DFT results

r²SCAN gives rhombohedral Mg2Pt3O8 (R-3m, rhombohedral) a magnetization M of 0.00 μB per atom.
When SrGa2O4 (phase not stated) is measured, the optical gap is 4.7 eV (optical absorption). r²SCAN gives hexagonal SrGa2O4 (P6_3, hexagonal) a calculated Eg of 3.59 eV.